Computed values

hydroxylated α-quartz SiO$_{2}$(0001) with 9.7 geminal silanols per nm², etch step (*O)2Si(OH)2 + HF(g) → (*O)2SiF(OH) + H2O(g) (HF replacing OH, with a neighbouring group of the surface as the proton's relay), cell area 1.44 nm² / r2SCAN+rVV10 / zero-point energy contribution to the activation energy from the adsorbed state -0.05 eV / zero-point correction to the apparent activation barrier, measured from the separated reactants 0.03 eV / ΔZPE_ads (before reaction) 0.08 eV / ΔE$_{ZPE}$ for the reaction, from isolated reactants to isolated products 0.00 eV
clean Si(001) 2×1, reaction AsH2C(CH3)3(g) → AsHC(CH3)3* + H* (dissociative adsorption) at the two atoms of one dimer (bare Ge and bare Ge), surface supercell of 2.36 nm² / r2SCAN+rVV10 / ZPE contribution to the surface reaction barrier E$_{a}$, referenced to the adsorbed reactant -0.08 eV / ΔZPE of the transition state relative to the separated reactants -0.06 eV / zero-point vibrational energy (ZPVE) correction to the adsorption energy of the reactant before it reacts 0.02 eV / ΔZPE of reaction (separated reactants → product) 0.01 eV
hydrogen-passivated Si(100)-2×1 surface with one H bonded to each dimer Si atom, reaction Si-H* + GaEt3 → Si-GaEt2* + C2H6 (ligand exchange on a hydrogen-ended surface), simulation cell of area 1.18 nm² / r2SCAN+rVV10 / zero-point vibrational energy (ZPVE) correction to the barrier from the adsorbed state -0.02 eV / zero-point energy of the transition state relative to that of the isolated reactants -0.01 eV / ΔZPE of adsorption prior to reaction 0.01 eV / ZPE(separated products) − ZPE(separated reactants) 0.09 eV